Simulation summary

Calculations on the ALD surface step NH2* + O* → NH* + OH* on the Ni-terminated δ-Ni2Si(100) slab (b < a < c convention) with harmonic transition-state theory on RPBE//rev-vdW-DF2 (remark: a lower minimum lies just before the saddle) yield a log10 of the forward rate constant in s⁻¹ (200 °C, per site at unit coverages) of 4.7, a log10 of the forward rate constant in s⁻¹ (300 °C, per site at unit coverages) of 6.3 and a log10 of the forward rate constant in s⁻¹ (400 °C, per site at unit coverages) of 7.4.
With harmonic transition-state theory on r2SCAN+rVV10//rev-vdW-DF2, we obtain for CC(O)CHC(C)O* → CHC(C)O* + CCO* on Rh(211) (remark: the same calculation in rev-vdW-DF2 missed its lab check on barriers; the slab's lower magnetic state isn't used) a log10 of the forward rate constant in s⁻¹ (200 °C) of -2.2, a log10 of the forward rate constant in s⁻¹ (300 °C) of 0.8, a log10 of the forward rate constant in s⁻¹ (400 °C) of 2.8 and a log10 of the backward rate constant in s⁻¹ (300 °C, per site at unit coverages) of -0.1.
Calculations on the reaction SiH3OC(CH3)(CHC(CH3)(O))* → SiH2OC(CH3)(CHC(CH3)(O))* + H* on Si-terminated PtSi(011) (axes b < a < c) with harmonic transition-state theory on r2SCAN+rVV10//rev-vdW-DF2 (remark: the same calculation in rev-vdW-DF2 missed its lab check on barriers; a lower, chelated state may have been missed) yield a log10 of the forward rate constant in s⁻¹ (200 °C) of 9.0, a log10 of the forward rate constant in s⁻¹ (300 °C) of 9.5 and a log10 of the forward rate constant in s⁻¹ (400 °C) of 9.9.
With harmonic transition-state theory on RPBE//rev-vdW-DF2, we obtain for the reaction cyclo[C(CCH)CCHCHCHCH]* → cyclo[CCCHCHCHCH]* + CHC* on Ru(10-15) a log10 of the forward rate constant in s⁻¹ (200 °C) of -0.3, a log10 of the forward rate constant in s⁻¹ (300 °C) of 2.1, a log10 of the forward rate constant in s⁻¹ (400 °C) of 3.8 and a log10 of the backward rate constant in s⁻¹ (300 °C, per site at unit coverages) of -0.7.
Calculations on the elementary step CH3OH* + * → CH3O* + H* on Ir(111) with harmonic transition-state theory on rev-vdW-DF2 (remark: this method missed its lab check on barriers) yield a log10 of the forward rate constant in s⁻¹ (200 °C) of 6.9, a log10 of the forward rate constant in s⁻¹ (300 °C) of 7.8, a log10 of the forward rate constant in s⁻¹ (400 °C) of 8.5, a log10 of the backward rate constant in s⁻¹ (300 °C, per site at unit coverages) of 8.5 and a log10 of the reaction probability per collision from the gas (300 °C) of -2.9.
With harmonic transition-state theory on optB88-vdW//rev-vdW-DF2, we obtain for detachment of the CCHCHCHCH ring from Mo(cyclo[CCHCHCHCH])(CH2CHCH2)(CO)2* on Mo(110), with the ring and Mo(CH2CHCH2)(CO)2 both remaining adsorbed (remark: the same calculation in rev-vdW-DF2 missed its lab check on barriers) a log10 of the forward rate constant in s⁻¹ (200 °C) of 9.2, a log10 of the forward rate constant in s⁻¹ (300 °C) of 9.8, a log10 of the forward rate constant in s⁻¹ (400 °C) of 10.3 and a log10 of the backward rate constant in s⁻¹ (300 °C, per site at unit coverages) of 9.5.
With harmonic transition-state theory on RPBE//rev-vdW-DF2, we obtain for the elementary step CH3N(CH3)CH2C(CH3)(O)O* + * → CH3N(CH3)CH2C(CH3)O* + O* on Cu(111) a log10 of the forward rate constant in s⁻¹ (200 °C) of 10.5, a log10 of the forward rate constant in s⁻¹ (300 °C) of 10.9 and a log10 of the forward rate constant in s⁻¹ (400 °C) of 11.3.
Calculations on the reaction Ti(CH2)Cl3* → TiCl3* + CH2* on Al-terminated Al3Ti(110) with harmonic transition-state theory on rev-vdW-DF2 (remark: this method missed its lab check on barriers) yield a log10 of the forward rate constant in s⁻¹ (200 °C) of 6.2, a log10 of the forward rate constant in s⁻¹ (300 °C) of 7.4, a log10 of the forward rate constant in s⁻¹ (400 °C) of 8.3 and a log10 of the backward rate constant in s⁻¹ (300 °C, per site at unit coverages) of 7.3.
Calculations on the reaction Rh(CH2CHCH2)(CO)2* + H* → Rh(CO)2* + CH3CHCH2* on the Al/Rh-terminated RhAl(110) surface with harmonic transition-state theory on rev-vdW-DF2 (remark: this method missed its lab check on barriers; the saddle is only one stage's, and another may be higher; DFT didn't follow the whole path) yield a log10 of the forward rate constant in s⁻¹ (200 °C, per site at unit coverages) of 4.7, a log10 of the forward rate constant in s⁻¹ (300 °C, per site at unit coverages) of 6.1, a log10 of the forward rate constant in s⁻¹ (400 °C, per site at unit coverages) of 7.1 and a log10 of the backward rate constant in s⁻¹ (300 °C, per site at unit coverages) of 4.7.
Calculations on the reaction Mo((CH3)3CN)(NH3)* → Mo((CH3)3CN)* + NH3* on Mo/N-terminated β-Mo2N(001) with harmonic transition-state theory on optB88-vdW//rev-vdW-DF2 (remark: the same calculation in rev-vdW-DF2 missed its lab check on barriers) yield a log10 of the forward rate constant in s⁻¹ (200 °C) of 5.8, a log10 of the forward rate constant in s⁻¹ (300 °C) of 7.1 and a log10 of the forward rate constant in s⁻¹ (400 °C) of 8.0.
With harmonic transition-state theory on RPBE//rev-vdW-DF2, we obtain for scission of surface-bound CNH2 into surface-bound NH2 and a carbon adatom on the Al/Ir termination of IrAl(110) (remark: the surface itself rearranges) a log10 of the forward rate constant in s⁻¹ (200 °C) of -4.4, a log10 of the forward rate constant in s⁻¹ (300 °C) of -1.3, a log10 of the forward rate constant in s⁻¹ (400 °C) of 0.8 and a log10 of the backward rate constant in s⁻¹ (300 °C, per site at unit coverages) of 10.4.
With harmonic transition-state theory on r2SCAN+rVV10//rev-vdW-DF2, we obtain for the SiHCl3* → SiHCl2* + Cl* step on the Si-terminated IrSi(011) slab (axes b < a < c) (remark: the same calculation in rev-vdW-DF2 missed its lab check on barriers; the path may rise further; only an estimate, as no saddle converged) a log10 of the forward rate constant in s⁻¹ (200 °C) of 11.0, a log10 of the forward rate constant in s⁻¹ (300 °C) of 11.2, a log10 of the forward rate constant in s⁻¹ (400 °C) of 11.3, a log10 of the backward rate constant in s⁻¹ (300 °C, per site at unit coverages) of -6.4 and a log10 of the reaction probability per collision from the gas (300 °C) of -0.4.